Calculated properties

vanadium(V) oxyfluoride in Cc, #9, temperature: 300
functional: Boltzmann equation in PET-MAD, on a structure that the potential relaxed and DFT didn't
share of the lattice thermal conductivity that is tunnelling between modes at 300 K by the Boltzmann equation in a learned potential: 15.00 %
share of the heat-carrying phonons' scattering that is by four-phonon collisions at 300 K by the Boltzmann equation in a learned potential: 14.0 %
free path beyond which half of the heat is carried at 300 K by the Boltzmann equation in a learned potential: 7.1 nm
lattice thermal conductivity along a at 300 K by the Boltzmann equation in a learned potential: 1.26 W/(m K)
lattice thermal conductivity along b at 300 K by the Boltzmann equation in a learned potential: 1.33 W/(m K)
lattice thermal conductivity along c at 300 K by the Boltzmann equation in a learned potential: 1.73 W/(m K)

Sb2O2(SO4) in C2/c, #15, gap: G0W0
functional: G₀W₀@r2SCAN
calculated least direct gap by G0W0, before the exciton: 5.41 eV